[r2SCAN+U+rVV10] Ti₃TeCl₇ (P3m1, #156): vacuum level difference between the two sides of the monolayer = 0.08 eV, net magnetic moment of the monolayer = 3 μB per formula unit, monolayer thickness between outermost atomic centers = 3.32 Å, single-layer strain on separation from the parent crystal = 0.2 %, bulk interlayer spacing = 6.25 Å, closest atomic contact between neighboring layers = 3.68 Å
[r2SCAN+rVV10] GdBiCuO4 (I4mm): vacuum level difference between the two sides of the monolayer = 2.86 eV, monolayer thickness between outermost atomic centers = 4.16 Å, bulk interlayer spacing = 6.20 Å, closest atomic contact between neighboring layers = 2.94 Å
[r2SCAN+rVV10] ordered Bi₂Se₁.₅S₁.₅ (Pmc2₁, #26): vacuum level difference between the two sides of the monolayer = 0.09 eV, monolayer thickness between outermost atomic centers = 6.25 Å, bulk interlayer spacing = 5.79 Å, closest atomic contact between neighboring layers = 3.39 Å
[r2SCAN+rVV10] Bi₃TeCl₇ (P3m1, #156): vacuum level difference between the two sides of the monolayer = 0.41 eV, monolayer thickness between outermost atomic centers = 3.62 Å, single-layer strain on separation from the parent crystal = 0.5 %, bulk interlayer spacing = 6.24 Å, closest atomic contact between neighboring layers = 3.68 Å
[r2SCAN+rVV10] ZrAs2Te (Pm): vacuum level difference between the two sides of the monolayer = 0.39 eV, monolayer thickness between outermost atomic centers = 3.65 Å, single-layer strain on separation from the parent crystal = 0.0 %, bulk interlayer spacing = 7.19 Å, closest atomic contact between neighboring layers = 4.02 Å
[r2SCAN+rVV10] GeTe (P3m1, #156): vacuum level difference between the two sides of the monolayer = 0.06 eV, monolayer thickness between outermost atomic centers = 1.55 Å, single-layer strain on separation from the parent crystal = -1.3 %, bulk interlayer spacing = 4.59 Å, closest atomic contact between neighboring layers = 3.81 Å
[r2SCAN+rVV10] Tl₃TeCl₇ (Cm, #8): vacuum level difference between the two sides of the monolayer = 1.46 eV, monolayer thickness between outermost atomic centers = 4.82 Å, bulk interlayer spacing = 6.96 Å, closest atomic contact between neighboring layers = 3.35 Å
[r2SCAN+rVV10] TlSrSeBr (R3m, #160): vacuum level difference between the two sides of the monolayer = 1.78 eV, monolayer thickness between outermost atomic centers = 5.16 Å, single-layer strain on separation from the parent crystal = -0.4 %, bulk interlayer spacing = 8.02 Å, closest atomic contact between neighboring layers = 3.75 Å